compound  symmetry  theory  volume per atom [Å³/atom]
CoFe3N4  P-43m  r2SCAN meta-GGA  10.6
LaCu2InO5  Pnma  r2SCAN meta-GGA  12.2
YMoN2  P4/mmm  r2SCAN meta-GGA  12.8
FrDy2AlO5  P-6m2  r2SCAN meta-GGA  14.9
SrTcO3  Cmc21  r2SCAN meta-GGA  12.9
Ca2RuIn  Immm  r2SCAN meta-GGA  29.0
SrRhAl  Imma  r2SCAN meta-GGA  20.3
CdZr2O2  I4/mmm  r2SCAN meta-GGA  16.0
Al12O17  P63/mmc  HSE06 hybrid DFT  10.6
HgB3H2  Fmmm  r2SCAN+rVV10  13.1
Cu2Ge2Te3  P32  r2SCAN+rVV10  25.9
Pb3ZrO5  P21/c  r2SCAN+rVV10  17.7
Hf2SnO5  P21/c  r2SCAN+rVV10  13.5
KSr5Ti4TaVN12  P4mm  r2SCAN meta-GGA  14.7
NbFe2  I4/mmm  r2SCAN+rVV10  13.6
RhPd2  Immm  r2SCAN meta-GGA  14.7